CoGaZr4 (space group P4/mcc) by HSE12s → calculated Eg 0.00 eV
Cr2MnSe6Ti (space group R3), Sn-on-Cr substitution (site 1 of 2), substitution level 1/6 by PBEsol+DMFT → highest long-lived on-site d-electron moment in the paramagnetic (PM) phase 4.662 μB, highest instantaneous on-site magnetic moment of the d electrons 4.701 μB